Simulation summary

| Crystal | Symmetry | Case | Method | Mean atomic volume [A^3/atom] |
|---|---|---|---|---|
| TaW<sub>6</sub> | #166 | - | GFN1-xTB (tight binding) | 16.6 |
| NbWAsP | Imm2 | - | r2SCAN+D3(BJ)-ATM | 15.8 |
| BaNi<sub>3</sub>Ag<sub>2</sub> | #191 | - | vdW-DF2 | 20.4 |
| CsRbNa2Ti2O6 | Amm2 | +3.6% uniaxial strain along [100] | MACE-MPA-0 (machine-learned potential) | 16.4 |